First-principles data

r2SCAN gives Cu2 Gd1 O8 Y3 (No. 38) (remark: doubtful: the cell and its end members may not have kept one structure) a Gd₂CuO₄–Y₂CuO₄ mixing energy (I4/mmm endmembers as reference) of -5.303 meV atom⁻¹.